Computed values

- SnReSe4 [P3m1], under 2 GPa: r²SCAN+rVV10 density of states N(E) averaged over approximately EF ± 0.2 eV 0.426 states/eV per atom, DOS spin polarization near EF 8.12 %, max. atomic spin moment ms 2.050 μ_B
- SnGeO4 [Cmmm]: PET-MAD-S 1.6 (machine-learned potential) frequency of the lowest Γ-point optical mode (negative values denote imaginary frequencies) 137.1 cm^-1
- CuAgCr2Ti2S8 [Imm2], uniaxial strain ∥ [100]: +3%: r2SCAN meta-GGA max. atomic spin moment ms 2.998 μ_B, strain energy 5.123 meV per atom, applied uniaxial stress (σ > 0 for tension) 3.066 GPa
- RuNiGeSi [Pmn2_1]: WC (remark: doubtful) density of states N(E) averaged over approximately EF ± 0.2 eV 0.110 states/eV per atom
- TiNbSi2 [Immm], biaxially strained by +1% in the (001) plane: GGA-PBE volume 15.5 Å3/atom
- Hf5Te4 [I4/m]: GGA-PBEsol density of states N(E) averaged over approximately EF ± 0.2 eV 0.517 states/eV per atom
- Al2GaAs3 [Imm2]: GGA-PBEsol hole effective mass mh* harmonically averaged over directions 0.184 m_e
- YHg [Pm-3m]: DFT-LDA elastic tensor component C44 39.79 GPa, isotropic Poisson ratio (VRH) 0.350, polycrystalline longitudinal elastic wave velocity vl 3.464 km s⁻¹, vt (polycrystal) 1.665 km s⁻¹, elastic Debye temperature θD 194.2 K
- HfPtSe4 [C2/m], +3.6% biaxial strain parallel to (100), zero out-of-plane strain: PBE+D3(BJ) computed electronic band gap 0.00 eV
- SnSiO4 [Cc], +2.4% [010] uniaxial strain, lateral dimensions fixed: GGA-PBEsol (remark: doubtful) hole effective mass mh* harmonically averaged over directions 4.149 m_e
- InGa2N2As [P3m1], biaxially strained by -2% in the (11-20) plane: GGA-PBEsol length of lattice vector a 3.509 angstrom, unit cell dimension c 8.763 angstrom, crystallographic density Dx 6.236 g/cm³, average distance from each atom to its closest neighbor 2.069 angstrom, minimum distance from In to its nearest neighbors 2.150 angstrom, longest In–neighbour distance in the first coordination sphere 2.161 angstrom
- cotunnite-type PbF2: PET-MAD-S 1.6 (machine-learned potential) formation energy from the elements -2.59 eV per atom; vs experiment: formation enthalpy = -664 kJ/mol, or -2.294 eV/atom (orthorhombic)
- Mn3Al [I4/mmm], biaxially strained by +1% in the (001) plane: GGA-PBEsol density of states N(E) averaged over approximately EF ± 0.2 eV 0.940 states/eV per atom, average Fermi velocity 2.562 10⁵ m/s, DOS spin polarization near EF -50.72 %, max. atomic spin moment ms 2.499 μ_B, strain energy 0.712 meV per atom, average of the two in-plane principal stresses (tension taken as positive) 1.172 GPa
- ZrWHf2N4 [P-3m1], lattice fixed to that of ZrWMo2N4: GGA-PBEsol average distance from each atom to its closest neighbor 2.178 angstrom, ⟨dNN⟩ (Hf site, 6-fold coordination) 2.203 angstrom
- CaBi2O4 [Fd-3m]: PBE0@PBE computed direct gap Eg,dir 3.496 eV
- HfTiSiGe [Pm], biaxially strained by -2% in the (001) plane: MACE-MPA-0 (machine-learned potential) volume 16.2 Å3/atom
- ZrTi2N3 [C2/m], biaxially strained by +2.4% in the (010) plane: r2SCAN meta-GGA length of lattice vector a 13.83 angstrom, b lattice parameter 3.044 angstrom, unit cell dimension c 6.329 angstrom, crystallographic density Dx 5.867 g/cm³, average distance from each atom to its closest neighbor 2.152 angstrom, minimum distance from N to its nearest neighbors 2.119 angstrom
- Ag2CdIn [Pmm2]: GGA-PBE frequency of the lowest Γ-point optical mode (negative values denote imaginary frequencies) 56.58 cm^-1
- AuAlSe2 [P63/mmc]: HSE06@PBE computed direct gap Eg,dir 2.058 eV
- Cu2InGaS4 [I-4], lattice fixed to that of Cu2InGaSe4: r2SCAN meta-GGA average distance from each atom to its closest neighbor 2.433 angstrom, ⟨dNN⟩ (S site, 4-fold coordination) 2.471 angstrom
- RbAgBr2 [P-3m1]: GGA-PBE frequency of the lowest Γ-point optical mode (negative values denote imaginary frequencies) 40.29 cm^-1
- Hf2ZrNb2N5 [R-3m], +1% biaxial strain in the (0001) plane: MACE-MPA-0 (machine-learned potential) strain energy 2.340 meV per atom, average of the two in-plane principal stresses (tension taken as positive) 3.264 GPa
- TaWMoN3 [R3], biaxially strained by +1.5% in the (0001) plane: PET-MAD-S 1.6 (machine-learned potential) strain energy 7.825 meV per atom, average of the two in-plane principal stresses (tension taken as positive) 8.043 GPa
- TiO2-II [Pbcn], -1% biaxial strain in the (010) plane: GFN1-xTB (tight binding) strain energy 1.640 meV per atom, average of the two in-plane principal stresses (tension taken as positive) -2.918 GPa